Calculated properties

Within r2SCAN, monoclinic intermetallic Y2Cu3Ga2 in C2/m (remark: metallic, and in good metals electrons carry most of the heat) is found to have a B/G ratio of 2.15, a longitudinal speed of sound of 4.66 km s⁻¹, a vt of 2.50 km s⁻¹, an average sound speed v_avg of 2.79 km s⁻¹, a θ_Debye of 318 K and a minimum lattice thermal conductivity of 0.79 W/(m·K).
Within r2SCAN, hexagonal YbAuAs (ytterbium gold arsenide) in P63/mmc is found to have a calculated Eg of 0.00 eV.
Within r2SCAN, monoclinic KSnVO5 (potassium tin vanadium oxide) in C2/c is found to have a nearest-neighbour bond length d(V–O) of 1.71 Å, a nearest-neighbour bond length d(Sn–O) of 1.95 Å and a nearest-neighbour bond length d(K–O) of 2.53 Å.
orthorhombic intermetallic Zr7Co2Rh2 in Imm2 was studied in r2SCAN, where its E_f equals -0.33 eV/atom.
Within r2SCAN, SrAg2ZnSn in Imm2 is found to have a modulus of rigidity of 18.8 GPa, a modulus of elasticity in tension of 50.8 GPa, a negative ratio of transverse to axial strain of 0.36, a crystallographic density Dx of 6.91 g/cm³, a bulk modulus B of 58.2 GPa and a universal anisotropic index of 0.92.
monoclinic SrCaZn2As3 (strontium calcium zinc arsenide) in C2/m was studied in r2SCAN, where its electron band mass equals 0.33 m_e.
Within r2SCAN, Mn3NiIr4 in Pmmm is found to have a manganese 3d density of states at the Fermi energy per eV per manganese atom of 0.33, a nickel 3d density of states at the Fermi energy per eV per nickel atom of 0.61 and an iridium 5d density of states at the Fermi energy per eV per iridium atom of 0.59.
orthorhombic intermetallic LuPt in Pnma was studied in r2SCAN, where its lutetium electric field gradient (Vzz) equals -9.15 ×10²¹ V/m², its Lu-site field-gradient asymmetry parameter equals 0.97, its Lu quadrupolar coupling magnitude equals 772 MHz and its highest ν_NQR(Lu) equals 149 MHz.
Within r2SCAN, rhombohedral SrNiSi2 (strontium nickel silicide) in R-3m is found to have an average net Bader charge per Sr atom of 1.31 e, an average net Bader charge per Ni atom of -0.73 e and an average net Bader charge per Si atom of -0.29 e.
Within r²SCAN+rVV10, cubic intermetallic MgAuBi in F-43m is found to have an average net Bader charge per Mg atom of 1.60 e, an average net Bader charge per Au atom of -1.49 e and an average net Bader charge per Bi atom of -0.11 e.
monoclinic intermetallic Pd3Au2Zn4 in C2/m was studied in r2SCAN, where its ⟨ε2^inter⟩ (800–2500 nm) equals 26.
monoclinic intermetallic Ba3ZnIn in P21/c was studied in r2SCAN, where its m(Zn) equals -0.07 μB.
tetragonal intermetallic Pt2TaAl in P4/mmm was studied in r2SCAN, where its L* value equals 75, its colour parameter a* equals 4, its b* equals 6 and its CIE 1976 a,b chroma equals 7.
trigonal Fr3Br2Cl in P-3m1 was studied in r2SCAN, where its r²SCAN bandgap excluding SOC equals 4.55 eV.
Within r2SCAN, tetragonal AcSrON in P4/mmm is found to have a N 2p orbital occupancy per atom of 4.1 and a centre of gravity of the occupied N 2p states with respect to the top of the valence band of -1.59 eV.
monoclinic V2BaTeO8 in C2/m was studied in r2SCAN, where its V quadrupolar coupling magnitude equals 2.30 MHz, its highest ν_NQR(V) equals 0.460 MHz, its tellurium electric field gradient (Vzz) equals 3.16 ×10²¹ V/m² and its Te-site field-gradient asymmetry parameter equals 0.21.